First-principles data

compound; symmetry; functional; result; measured
orthorhombic CsMnAmSe3; Cmcm; r²SCAN+rVV10; "c-axis electron effective mass 2.6 m_0; effective electron mass in the a direction 25 m_0"; -
triclinic C5H8N4O6; P-1; r²SCAN+rVV10; "effective electron mass at 27° to the [101] direction 2.0 m_0; effective electron mass at 17° to the [10−1] direction 4.0 m_0; conduction-band effective mass 2° off the ac-plane normal 14 m_0"; -
orthorhombic chromium nitride; Cmcm; r2SCAN meta-GGA; "c-axis electron effective mass 0.42 m_0; effective electron mass in the a direction 7.6 m_0; electron mass parallel to the b-axis 8.8 m_0"; -
orthorhombic CsNa2BS3; Pmmn; r²SCAN+rVV10; "effective electron mass in the a direction 0.83 m_0; c-axis electron effective mass 4.6 m_0; electron mass parallel to the b-axis 4.7 m_0"; -
CsCaInS3; Cmcm; r²SCAN+rVV10; "effective electron mass in the a direction 0.25 m_0; c-axis electron effective mass 0.43 m_0; electron mass parallel to the b-axis 0.69 m_0"; -
tetragonal Li2HgSiO4; I-42m; r2SCAN meta-GGA; "electron mass m* in the basal (ab) plane 0.34 m_0; c-axis electron effective mass 0.47 m_0"; -
CuRuF6; P-1; r2SCAN meta-GGA; "electron effective mass m_e* at 37° from c 1.5 m_0; m_e* (38° from a*) 3.4 m_0; conduction-band effective mass 14° off the ac-plane normal 6.0 m_0"; -
hexagonal magnesium telluride; P6_3/mmc; r²SCAN+rVV10; "electron mass m* in the basal (ab) plane 0.27 m_0; c-axis electron effective mass 0.24 m_0"; -
monoclinic MnV4S8; C2/m; r2SCAN meta-GGA; "electron mass parallel to the b-axis 6.1 m_0; conduction-band effective mass at 7° from the normal to the (001) plane 28 m_0"; -
rhombohedral BaCd3Br8; R-3m; r²SCAN+rVV10; "electron mass m* in the basal (ab) plane 0.33 m_0; c-axis electron effective mass 0.36 m_0"; -
Ba2CrMoO6; I4/mmm; r²SCAN+U; "electron mass m* in the basal (ab) plane 2.5 m_0; c-axis electron effective mass 6.8 m_0"; -
C13H9ClN2O2; P21; r²SCAN+rVV10; "electron mass parallel to the b-axis 5.2 m_0; effective mass of electrons at an angle of 3° to the crystallographic a axis 6.4 m_0; conduction-band effective mass at 3° from the normal to the (001) plane 24 m_0"; -
CaFe4(PO4)4; P-1; r²SCAN+U; effective mass of electrons at an angle of 6° to the crystallographic a axis 18 m_0; -
NaReCl6; C2/m; r²SCAN+rVV10; "electron effective mass m_e* at 3° from c 4.6 m_0; electron mass parallel to the b-axis 7.8 m_0; m_e* (3° from a*) 20 m_0"; -
rhombohedral NaPmTe2; R-3m; r²SCAN+rVV10; "electron mass m* in the basal (ab) plane 0.39 m_0; c-axis electron effective mass 0.57 m_0"; -
orthorhombic bismuth telluride; Pnma; r²SCAN+rVV10; "c-axis electron effective mass 0.27 m_0; effective electron mass in the a direction 0.27 m_0; electron mass parallel to the b-axis 0.31 m_0"; "Bi2Te3 (R-3m): electron mass = 0.06 m_e (in the basal plane, cyclotron mass, B parallel to c); Bi2Te3 (tetradymite, R-3m): electron mass = 0.58 m_e (density-of-states)"
SrSb2F10; Cc; r²SCAN+rVV10; "electron mass parallel to the b-axis 1.5 m_0; c-axis electron effective mass 1.6 m_0; effective electron mass along a* 2.5 m_0"; -
tetragonal Cs3TcH8; I-42m; r2SCAN meta-GGA; "electron mass m* in the basal (ab) plane 0.63 m_0; c-axis electron effective mass 17 m_0"; -
monoclinic RbKTl2O2; Cm; r2SCAN meta-GGA; "effective electron mass at 3° to the [10−1] direction 0.35 m_0; electron mass parallel to the b-axis 0.50 m_0; conduction-band effective mass at 25° from the normal to the (001) plane 0.51 m_0"; -
tetragonal CsAgC2; P4_2/mmc; r2SCAN meta-GGA; "electron mass m* in the basal (ab) plane 0.49 m_0; c-axis electron effective mass 0.43 m_0"; -
monoclinic C10H8Cl2N2OPb; C2; r²SCAN+rVV10; "effective electron mass at 10° to the [10−1] direction 4.0 m_0; electron mass parallel to the b-axis 8.8 m_0; effective electron mass at 14° to the [101] direction 20 m_0"; -
orthorhombic Nb2S2IBr; Imm2; r²SCAN+rVV10; "effective electron mass in the a direction 0.61 m_0; c-axis electron effective mass 3.4 m_0; electron mass parallel to the b-axis 5.6 m_0"; -
trigonal W3MoSe2S6; P3m1; r²SCAN+rVV10; electron mass m* in the basal (ab) plane 0.45 m_0; -
monoclinic K3AgNi2F9; C2/m; r²SCAN+U; "electron mass parallel to the b-axis 0.94 m_0; electron effective mass perpendicular to the ab plane 1.3 m_0; effective electron mass in the a direction 9.9 m_0"; -
tetragonal lanthanum ferrite; P4mm; r²SCAN+U; "electron mass m* in the basal (ab) plane 5.8 m_0; c-axis electron effective mass 5.9 m_0"; -
monoclinic Y2Ag2Se3S; Cm; r2SCAN meta-GGA; "electron effective mass m_e* at 3° from c 0.34 m_0; electron mass parallel to the b-axis 0.41 m_0; m_e* (3° from a*) 0.71 m_0"; -
tetragonal CaMn2As2; I4/mmm; r2SCAN meta-GGA; "electron mass m* in the basal (ab) plane 1.1 m_0; c-axis electron effective mass 0.51 m_0"; -
orthorhombic Cs2MgBr3Cl; Immm; r²SCAN+rVV10; "electron mass parallel to the b-axis 0.36 m_0; effective electron mass in the a direction 0.39 m_0; c-axis electron effective mass 0.43 m_0"; -
triclinic C13H7Cl3O2; P-1; r²SCAN+rVV10; "effective electron mass at 19° to the [1−1−1] direction 4.9 m_0; effective electron mass at 18° to the [111] direction 13 m_0; effective electron mass at 18° to the [01−1] direction 41 m_0"; -
Rb2Cu2NiF6; C2/m; r²SCAN+U; "electron mass parallel to the b-axis 0.53 m_0; effective mass of electrons at an angle of 18° to the crystallographic a axis 0.85 m_0; conduction-band effective mass at 18° from the normal to the (001) plane 0.96 m_0"; -
tetragonal NaAcMo2O8; I-4; r2SCAN meta-GGA; "electron mass m* in the basal (ab) plane 1.8 m_0; c-axis electron effective mass 26 m_0"; -
FrY(BH4)4; I41/a; r2SCAN meta-GGA; "electron mass m* in the basal (ab) plane 3.1 m_0; c-axis electron effective mass 1.4 m_0"; -